First-principles data

Compound; Symmetry; Theory; Formation enthalpy [eV per atom]
LaCoC2; Cc, No. 9; DFT-r2SCAN; -0.37